First-principles data

## ZrH2S2 [C2/m]
DSH results
calculated electronic band gap: 2.48 eV

## ScZnIn [#189]
MS1 results
calculated electronic band gap: 0.00 eV

## SnSiGe2Se8 [C2]
RS-DDH results
calculated electronic band gap: 2.80 eV

## Mg2ZrTiO6 [R3]
DFT-HSE06 results
calculated electronic band gap: 5.43 eV

## NiAgCu2 [I4/mmm], (100) surface, 7.5 Å film
HISS results
calculated electronic band gap: 0.00 eV

## Ca₂Mg₄Zn [#166]
DFT-r2SCAN results
calculated electronic band gap: 0.00 eV

## La₆NSe₃S₂ [#12], (010)-oriented surface, 12.3 Å film
DFT-HSE06 results
calculated electronic band gap: 0.00 eV

## Y₂Sb, (001)-oriented slab, about 8 Å thick, with Sc for the outermost Y
DFT-HSE06 results
calculated electronic band gap: 0.00 eV

## Bi₃Sb₂Te₂ [#12], (110)-oriented surface, 8.5 Å film
DFT-PBEsol results
calculated electronic band gap: 0.00 eV

## LaPdZnGa₂ [#119]
HSE12s results
calculated electronic band gap: 0.00 eV

## NiFe₂Se₄ [#12], (110)-oriented surface, 9.9 Å film
DFT-r2SCAN results
remark: doubtful
calculated electronic band gap: 0.00 eV

## BaRhIrSn₂ [#119], (100)-oriented surface, 8.9 Å film
DFT-HSE06 results
calculated electronic band gap: 0.00 eV

## TiSiO₄ [#109]
DFT-HSE06 results
calculated electronic band gap: 3.34 eV

## LaBr₂ [#160], 2D sheet, 1 layer
BEEF-vdW results
calculated electronic band gap: 0.00 eV

## Ga₈Te₅S₃ [#6]
evGW@r2SCAN results
calculated electronic band gap: 1.55 eV

## Hf2Ta2C3 [C2/m], (001) surface, 5.3 Å film
r2SCAN+SOC results
calculated electronic band gap: 0.00 eV